Computed values

monoclinic ditin trioxide (C2/m, No. 12); r²SCAN+rVV10; mean distance from O to its 3 nearest neighbours: 2.093 Å
monoclinic Al₈C₂S₇O (Cm, No. 8); HSE06; mean distance from O to its 3 nearest neighbours: 1.893 Å; mean distance from S to its 3 nearest neighbours: 2.284 Å
triclinic MnGa₂SO₃ (P1, No. 1); HSE06 (remark: not the ground state); mean distance from O to its 3 nearest neighbours: 1.925 Å